DFT (r2SCAN) gives CoGa2 (space group Cmcm) a lattice constant a of 3.719 Å, a lattice constant b of 12.57 Å, a lattice constant c of 10.36 Å, a density of 8.168 g/cm³, a mean distance to the nearest neighbour of 2.434 Å and a shortest distance between two atoms of 2.351 Å.
DFT-LDA gives the (100) MgAg2SiS4 surface (space group I-42m) (5.5 Å thick layer) an electron affinity of 3.55 eV.
DFT-LDA gives NbVIr6 (space group P-6m2) a density of states within about 0.4 eV of the Fermi level of 0.478 states/eV per atom.
DFT (PBEsol) predicts that Y5BiSc2O12 (space group P1) has a volume of 14.1 Å³ per atom.
DFT-LDA predicts that Mg5S4Se (space group I4/mmm) (remark: without LO-TO splitting) has a top optical phonon of 353 cm⁻¹.
WC gives Sc6CoNiIn4 (space group I4/mmm) (remark: doubtful: a missing or small moment may come from starting with too little spin, or none) a largest spin moment on one atom of 0.000 μB.
SevenNet-0 (machine-learned potential) gives In4Bi3SbO8 (space group R-3m) an elastic constant C44 of 10.56 GPa, a highest zone-centre vibration of the computed cell of 519.2 cm⁻¹, an energy of mixing from InBiO2 and InSbO2 in the R-3m structure of 1.786 meV/atom, a Poisson's ratio (Hill average) of 0.393, a longitudinal speed of sound in a polycrystal of 4.053 km/s and a transverse speed of sound in a polycrystal of 1.705 km/s.
LDA (VWN) predicts that a (110) film of MgYPt2 (about 7 Å thick) has a calculated band gap of 0.00 eV.
In experiments on Ag (Fm-3m), the mean surface energy is 1.14 J/m². PET-OMAD-S (machine-learned potential) gives the (10-11) hcp silver surface (space group P63/mmc) (6.6 Å thick layer) a surface energy of 1.09 J/m².
DFT (r2SCAN) predicts that Ca_Mg in Mg2TiIn3S8 (space group R-3m) (on 1 of 4 sublattice sites) has a density of states within about 0.4 eV of the Fermi level of 0.173 states/eV per atom, a spin polarisation near the Fermi level of 90.20 %, a net spin moment of the cell of 1.995 μB and a largest spin moment on one atom of 0.814 μB.
PBEsol+DMFT predicts that Cr_Fe in CuAl2-type iron digermanide (on 1 of 8 sublattice sites) has a largest lasting moment of a d shell in the paramagnet of 0.899 μB and a largest instantaneous moment of a d shell of 1.969 μB.
hybrid DFT (HSE06) predicts that the (11-20) Ti2WMoC4 surface (space group R3m) (6.1 Å thick layer) (remark: doubtful: it includes the strain energy of another functional's geometry) has a surface energy of 3.00 J/m².